First-principles data

Mn$_{2}$VO$_{5}$ (#15), temp. 300 K
functional: r²SCAN+U
50% thermal conductivity accumulation frequency at 100 nm grain size: 103 cm-1
90% thermal conductivity accumulation frequency at 100 nm grain size: 327 cm-1

Ge(PO4)F (Pnma), at 300 K
functional: r2SCAN
50% thermal conductivity accumulation frequency at 100 nm grain size: 103 cm-1
90% thermal conductivity accumulation frequency at 100 nm grain size: 313 cm-1

K$_{2}$Na$_{2}$CeO$_{4}$ (#12), temp. 600 K
functional: r2SCAN
50% thermal conductivity accumulation frequency at 100 nm grain size: 63 cm-1
90% thermal conductivity accumulation frequency at 100 nm grain size: 238 cm-1

NaYS2 (R-3m), at 600 K
functional: r2SCAN
50% thermal conductivity accumulation frequency at 100 nm grain size: 89 cm-1
90% thermal conductivity accumulation frequency at 100 nm grain size: 178 cm-1

delta-germanium(IV) sulfide, temp. 300 K
functional: r²SCAN+rVV10
50% thermal conductivity accumulation frequency at 100 nm grain size: 39 cm-1
90% thermal conductivity accumulation frequency at 100 nm grain size: 127 cm-1

Nd2MgTiO6 (P21/c), at 300 K
functional: r2SCAN
50% thermal conductivity accumulation frequency at 100 nm grain size: 69 cm-1
90% thermal conductivity accumulation frequency at 100 nm grain size: 289 cm-1

BaBiO2Cl (Cmcm), at 600 K
functional: r2SCAN
50% thermal conductivity accumulation frequency at 100 nm grain size: 52 cm-1
90% thermal conductivity accumulation frequency at 100 nm grain size: 356 cm-1

Ca2Mo3O8 (P-1), at 300 K
functional: r²SCAN+U
50% thermal conductivity accumulation frequency at 100 nm grain size: 88 cm-1
90% thermal conductivity accumulation frequency at 100 nm grain size: 222 cm-1

ZnNiSnO$_{4}$ (#74), temp. 600 K
functional: r²SCAN+U
50% thermal conductivity accumulation frequency at 100 nm grain size: 83 cm-1
90% thermal conductivity accumulation frequency at 100 nm grain size: 216 cm-1

Ni$_{2}$Mn$_{3}$O$_{8}$ (#12), temp. 600 K
functional: r²SCAN+U
50% thermal conductivity accumulation frequency at 100 nm grain size: 107 cm-1
90% thermal conductivity accumulation frequency at 100 nm grain size: 287 cm-1

alpha-strontium uranate, temp. 300 K
functional: r2SCAN
50% thermal conductivity accumulation frequency at 100 nm grain size: 95 cm-1
90% thermal conductivity accumulation frequency at 100 nm grain size: 386 cm-1

BaGaAlTe4 (P4/nbm), at 300 K
functional: r²SCAN+rVV10
50% thermal conductivity accumulation frequency at 100 nm grain size: 36 cm-1
90% thermal conductivity accumulation frequency at 100 nm grain size: 96 cm-1

Ca5Sb2Te2 (Cmce), at 600 K
functional: r²SCAN+rVV10
50% thermal conductivity accumulation frequency at 100 nm grain size: 40 cm-1
90% thermal conductivity accumulation frequency at 100 nm grain size: 126 cm-1

Na14Cd2O9 (P-3), at 300 K
functional: r2SCAN
50% thermal conductivity accumulation frequency at 100 nm grain size: 55 cm-1
90% thermal conductivity accumulation frequency at 100 nm grain size: 163 cm-1

K3AsS3 (P213), at 300 K
functional: r²SCAN+rVV10
50% thermal conductivity accumulation frequency at 100 nm grain size: 31 cm-1
90% thermal conductivity accumulation frequency at 100 nm grain size: 127 cm-1

titanite (calcium titanium silicate) (#15), temp. 300 K
functional: r2SCAN
50% thermal conductivity accumulation frequency at 100 nm grain size: 147 cm-1
90% thermal conductivity accumulation frequency at 100 nm grain size: 493 cm-1

CaAs2O6 (P-31m), at 300 K
functional: r2SCAN
50% thermal conductivity accumulation frequency at 100 nm grain size: 127 cm-1
90% thermal conductivity accumulation frequency at 100 nm grain size: 363 cm-1

GaCr(BO$_{3}$)$_{2}$ (#148), temp. 300 K
functional: r²SCAN+U
50% thermal conductivity accumulation frequency at 100 nm grain size: 147 cm-1
90% thermal conductivity accumulation frequency at 100 nm grain size: 329 cm-1

CdBeSe$_{2}$ (#122), temp. 300 K
functional: r2SCAN
50% thermal conductivity accumulation frequency at 100 nm grain size: 49 cm-1
90% thermal conductivity accumulation frequency at 100 nm grain size: 165 cm-1

BiAuO$_{3}$ (#62), temp. 600 K
functional: r²SCAN+rVV10
50% thermal conductivity accumulation frequency at 100 nm grain size: 50 cm-1
90% thermal conductivity accumulation frequency at 100 nm grain size: 178 cm-1

Ca$_{2}$MnFeO$_{5}$ (#62), temp. 600 K
functional: r²SCAN+U
50% thermal conductivity accumulation frequency at 100 nm grain size: 80 cm-1
90% thermal conductivity accumulation frequency at 100 nm grain size: 360 cm-1

Sc$_{2}$IrO$_{6}$ (#136), temp. 300 K
functional: r2SCAN
50% thermal conductivity accumulation frequency at 100 nm grain size: 93 cm-1
90% thermal conductivity accumulation frequency at 100 nm grain size: 219 cm-1

LiLuW$_{2}$O$_{8}$ (#13), temp. 300 K
functional: r2SCAN
50% thermal conductivity accumulation frequency at 100 nm grain size: 64 cm-1
90% thermal conductivity accumulation frequency at 100 nm grain size: 351 cm-1

SrAu$_{2}$P$_{4}$ (#70), temp. 600 K
functional: r2SCAN
50% thermal conductivity accumulation frequency at 100 nm grain size: 91 cm-1
90% thermal conductivity accumulation frequency at 100 nm grain size: 228 cm-1